Computed values

With HSE12+SOC, we obtain for LuMo5 (P4/mmm) (+1% [100] uniaxial strain, lateral dimensions fixed) a calculated band gap of 0.00 eV. With HSE06, we obtain for CuS2Y (P3m1) a calculated band gap of 2.48 eV. With LDA, we obtain for elpasolite AlH6K2Li (P = 3 GPa) a calculated band gap of 2.54 eV. With HSE03, we obtain for AgF6Fr2Ga (Fm-3m) (+1.5% (111) biaxial strain, out-of-plane dimension fixed) a calculated band gap of 4.58 eV. With HSEsol+SOC, we obtain for TiSnPtS6 (R3) a calculated band gap of 1.36 eV. With LDA, we obtain for Cu2VS4 (P-42m) (+0.8% biaxial strain in the (001) plane) a calculated band gap of 0.00 eV. With HSE06, we obtain for BaLu2As2 (I4/mmm) a calculated band gap of 0.00 eV. Calculations on Ge5Sn (P-3m1) with r2SCAN yield a calculated band gap of 0.00 eV. With HSE06, we obtain for Ba2ClInO3 (P4/nmm) a calculated band gap of 3.40 eV. Calculations on CuAg3Si2Se6 (P1) (at 0.5 GPa) with r2SCAN yield a calculated band gap of 0.91 eV. With HLE17, we obtain for AlGa5PSb5 (P3m1) (in the unit cell of Ga5AlPAs5) a calculated band gap of 0.00 eV. With HSE12, we obtain for BC2Hg2 (I4/mmm) a calculated band gap of 0.00 eV.